Simulation summary

fluorite-type CaF2 (space group Fm-3m), Ni interstitial migration, charge state 0 by HSE06 → 3D migration barrier 0.66 eV
orthorhombic barium mercury sulfide Ba2HgS3(101) slab (space group Pnma), top layer Ba, then S, S and S by r2SCAN+rVV10 → surface energy per unit area 0.66 J/m2